DFT results

Crystal, System, Functional, Shift of the vacuum level from the unmodified surface (against the potential deep in the slab) [eV]
"hydroxylated MgO(111) with 13.1 bridging OH/nm², plus 2.2 adsorbed HCl/nm²", 0.92 nm² cell, rev-vdW-DF2//r²SCAN+rVV10, 2.54